| Formula | Symmetry | Case | Method | Remark | Result |
|---|---|---|---|---|---|
| gas-phase dissociation RuCpEt → RuCp + C2H5 | - | - | ωB97M-V//ωB97X-D3(BJ) | not checked against measurements | BDE at 0 K 3.04 eV |
| the reaction N2H4* → 2 NH2* on Ir(111) precovered with 1.9 (MeCp) per nm² | - | 1.61 nm² cell | optB88-vdW//rev-vdW-DF2 | the same calculation in rev-vdW-DF2 missed its lab check on clean surfaces' barriers; any barrier to entering the layer is left out | ETS − E(gas-phase reactant) -0.94 eV |
| aqueous cleavage of the Hf-O bond of Hf(OH)3-OZr(OH)3 (a cluster model of doped or mixed HfO2) by water | - | hydrolysis in pure H₂O, 3 explicit waters in addition to the reactants | r²SCAN-D4/SMD//B3LYP-D4 | this method missed its lab check; includes the metal's uptake of water; the metal may hold too few waters; forms with a further bridge, which can be much lower, were left out | reactant-complex free energy at 25 °C, referenced to the free reactants -73.4 kJ/mol; Gibbs energy of the activated complex for hafnium–oxygen bond rupture minus that of the isolated reactants at 25 °C -23.8 kJ/mol; G(product complex) − G(separated reactants) at 25 °C -29.7 kJ/mol |
| Nb | Im-3m | freestanding 0.94-nm-thick (110)-oriented thin film, d = 4 ML, current parallel to [1-1-1], T = 300 K | DFT-r2SCAN | not checked against measurements | Sharvin conductance per width GSh/W at a Fermi-level offset of -0.2 eV 18.9 G₀/nm; Sharvin conductance per width GSh/W at a Fermi-level offset of -0.1 eV 17.8 G₀/nm; Sharvin conductance per width GSh/W at a Fermi-level offset of +0.1 eV 15.0 G₀/nm; Sharvin conductance per width GSh/W at a Fermi-level offset of +0.2 eV 14.2 G₀/nm |
| AlN | P63mc | O_N at the (10-10) IDB* inversion domain boundary, q = +1 | DFT-r2SCAN | not checked against measurements | ΔE_seg (site adjacent to the fault plane, nearest position, negative = segregation favored) -0.133 eV |
| an isolated pair of neutral Pd atoms | - | lowest electronic state found, relative to the separate atoms | scalar-relativistic ωB97M-V | not checked against measurements | interaction energy ΔE_int at 0.8 Å 572.3 eV; interaction energy ΔE_int at 0.9 Å 342.9 eV; interaction energy ΔE_int at 1 Å 213.6 eV; interaction energy ΔE_int at 1.1 Å 137.3 eV; interaction energy ΔE_int at 1.2 Å 88.69 eV; interaction energy ΔE_int at 1.3 Å 57.41 eV |
| clean rutile GeO2(110) surface | - | etch step *Ge + *OH + HF(g) → *Ge-F + H2O(g) (HF turning OH into H2O; once the site has reacted with 1 HF), surface area of 1.07 nm² per cell | transition-state theory on rev-vdW-DF2//r²SCAN+rVV10 | not checked against measurements; sensitive to the slab's thickness; the products lie above the transition state | log10 of the reaction rate per free site (s⁻¹) from the gas at 1 Torr and 600 °C 4.5; log10 of the rate coefficient in s⁻¹ for crossing the activation barrier from the adsorbed state, 25 °C 11.8; log10 of the rate coefficient in s⁻¹ for crossing the activation barrier from the adsorbed state, 250 °C 12.0; log10 of the rate coefficient in s⁻¹ for crossing the activation barrier from the adsorbed state, 600 °C 12.1 |
| GaN | F-43m | (111) intrinsic stacking fault, spacing between periodic images d = 44 Å | TASK on r²SCAN geometries | not checked against measurements; a shift away from the gap comes only from the repetition | calculated bandgap narrowing 0.021 eV; valence band maximum relative to that of the perfect crystal 0.036 eV; CBM shift relative to the perfect crystal 0.015 eV |
| a rearranged form of bare monoclinic HfO2(001), after adsorbing 8.5 HBr per nm² | - | 1.05 nm² cell | r²SCAN+rVV10 | a rebuilt layer, which a real surface needn't reach | ⟨q_Bader⟩ before modification, surface Hf sites taking up 1 added Br 2.65 e; mean atoms-in-molecules (AIM) Bader charge after the modification for surface Hf having 1 added Br in its coordination shell 2.71 e; average initial length of the Hf–O back bonds left unbroken by the modification, for surface Hf atoms that bond to 1 added Br 2.106 Å; ⟨d(Hf–O)⟩ of the intact back bonds after modification for surface Hf bonded to 1 of the added Br atoms 2.129 Å |
| gas-phase reaction Cu(OAc) → Cu + OAc | - | - | a collision-limit estimate on ωB97M(2)//PBE0-D3(BJ) | not checked against measurements | upper-limit estimate of log10(k∞ / s⁻¹) at T = 200 °C -21.7; upper-limit estimate of log10(k∞ / s⁻¹) at T = 300 °C -15.1; upper-limit estimate of log10(k∞ / s⁻¹) at T = 400 °C -10.4 |
| reaction Rh(EtCp)* + O* → Rh(cyclo[C(CHCH3)CHCHCHCH])* + OH* on Rh(111) | - | - | optB88-vdW//rev-vdW-DF2 | this method puts whole depositions too far uphill | ΔrE for separately adsorbed species 0.18 eV |
| the aqueous cleavage of the In-Sb bond of InCl2(H2O)-SbH2 (a cluster model of InSb) by H3PO4 | - | 3 further explicit waters, etchant at 1 mol/L, a path on which the metal first binds the new group | r²SCAN-D4/SMD//B3LYP-D4 | this method missed its lab check; includes the metal's uptake of water; the metal may hold too few waters | G(product complex) − G(separated reactants) at 25 °C 38.4 kJ/mol |
| amorphous Si3N4 surface bearing 4.3 fluorine atoms and 4.3 NH groups per square nanometer | - | etch step (*N)3SiF + F2(g) → (*N)2SiF2 + *NF (F2 breaking the Si-N back bond), at the silicon atom that originally has one 1.58 Å Si-F bond and 1.73, 1.77 and 1.80 Å Si-N bonds, losing the 1.80 Å bond, 1.16 nm² per cell | RPBE//r²SCAN+rVV10 | not checked against measurements; its edge-sharing tetrahedra may be unusually reactive; one patch of a glass that a learned potential made; one site of one small amorphous model; the surface is metastable, as it has a lower form | ΔE (separated reactants → product) -3.29 eV |
| a-InGaZnO4 at a low density of 5.53 g/cm³ | - | O atom (bonded to 2 In and 2 Ga; 3.86 Å from the defect) at an O vacancy (charge 0; the missing O was bonded to 2 In, 1 Ga and 1 Zn; nearest metals Ga at 1.4 Å, Zn at 1.6 Å, In at 2.5 Å, In at 2.9 Å and Ga at 3.1 Å) | LAK on r²SCAN geometries | such values missed their lab check; a learned potential made the glass | ¹⁷O QCC (C_Q) -2.50 MHz |
| the reactant complex of the gas-phase addition WO2Cl2 + H2O → WO(OH)2Cl2 | - | singlet | ωB97X-D3(BJ) | - | entropy relative to the separated reactants at 298 K and 1 bar -135.5 J/(mol K); net charge of the first reactant fragment from Hirshfeld population analysis -0.19 e |
| the gas-phase ion-pair formation e⁻ + HfHF → HfF⁺ + H⁻ + e⁻ | - | - | ωB97M-V//ωB97X-D3(BJ) | not checked against measurements; spin-contaminated | 0 K thermochemical threshold energy 9.03 eV |
| (111) surface of aluminum, initially bare, with 4.8 chlorine atoms added per square nanometer | - | recoil ejection of Cl from the surface, outward normal impulse on an outermost chlorine atom bound to 1 surface aluminum atom, recoil energy 6.594 eV, one trajectory in a 0.83 nm² simulation cell at 0 K | r²SCAN molecular dynamics | - | normal component of the Cl kinetic energy after 9.07 fs 5.45 eV; normal component of the Cl kinetic energy after 19.7 fs 3.87 eV; normal component of the Cl kinetic energy after 32.45 fs 2.61 eV; normal component of the Cl kinetic energy after 45.23 fs 1.89 eV; normal component of the Cl kinetic energy after 63.21 fs 1.40 eV; normal component of the Cl kinetic energy after 80.18 fs 1.16 eV |
| a-In-Zn-O (cation ratio In:Zn = 1:3) | - | O atom (bonded to 1 In and 3 Zn; 3.33 Å from the defect) at interstitial H (charge +1; as a hydroxyl; nearest metals Zn at 2.4 Å, Zn at 2.4 Å, Zn at 2.5 Å, Zn at 2.9 Å and Zn at 2.9 Å) | DFT-r2SCAN | not checked against measurements; a learned potential made the glass; without the cell's charged background, about 0.2 eV higher per unit of positive charge; with the core hole its sign may differ | O 1s XPS binding energy shift (initial-state approximation) referenced to the mean of all O sites in the defect-free film 0.04 eV; O 1s BE shift (initial state only, same atom, defective minus pristine) 0.07 eV |
| In-doped wurtzite AlN with In on 25% of cation sites | - | 0 GPa, Al36In12N48 quasirandom supercell, single configuration | DFT-HSE06 | - | stiffened longitudinal acoustic velocity along c 8.98 km/s |
| OH-terminated α-cristobalite SiO2(101) bearing 4.9 single Si–OH groups per square nanometer | - | C atom (in C6H17HfN2; bonded to 2 H, N and C; one of 2 alike) of the adsorbed product of the step O-Hf(NEtMe)3* + H2 → O-HfH(NEtMe)2* + HNEtMe (earlier: Hf(NEtMe)4 binds at O-H and loses NEtMe as HNEtMe), θ = 0.61 nm⁻² | HSE06 ΔSCF on r²SCAN+rVV10 geometries | its lab check passed, but had no case like this; the product may have lower forms | C 1s XPS binding energy referred to the vacuum level of the surface before adsorption and calibrated to a single measured peak 290.64 eV |
| Al in place of one Zr atom 4.6 Å below the Si-terminated ZrSi2(021) surface | - | axes c < a < b | rev-vdW-DF2 | metastable, as a structure with a displaced host atom lies lower | vertical position of Al above the clean surface's outermost atoms -4.51 Å; off-center displacement of Al 0.29 Å; r(Al–nearest Si) 2.61 Å; Bader effective charge of Al 1.53 e; maximum relaxation distance of any host atom 0.11 Å |
| F atom elimination from WOF4(AsH3) upon gas-phase electron capture to leave the WOF3(AsH3)⁻ anion | - | - | B2GP-PLYP-D3(BJ)//ωB97X-D3(BJ) | not checked against measurements; a ground state's spin is unsure | 0 K thermochemical threshold energy 3.99 eV |
| ring opening of adsorbed cyclo[CCHCHCHCH] to CHCHCHCHC* on Ru(0001) | - | - | rev-vdW-DF2 | - | dTS(C–C) of the breaking bond 1.95 Å; magnitude of the imaginary frequency at the transition state in the rigid-slab approximation 394 cm-1; net Bader charge of the adsorbate at the transition state -0.69 e; ZPE difference between transition state and initial state -0.06 eV |
| aqueous equilibrium [NbO(OH)4(H2O)]⁻ + C6H6O2 ⇌ [NbO(C6H4O2)(OH)2(H2O)]⁻ + 2 H2O | - | ligand, in any protonation state: catecholate | r²SCAN-D4/SMD//B3LYP-D4 with 12 explicit outer waters | not checked against measurements, and ωB97M-V/SMD's mean absolute error on binding constants is 1.8 log units | log10(Keq) at T = 25 °C 8.2 |